First-principles data

PBEsol run on Pu2SOF2 (I222) (remark: doubtful) finished: DOS near EF (about ±0.4 eV) = 1.711 states/eV per atom, spin polarization near EF = 99.95 %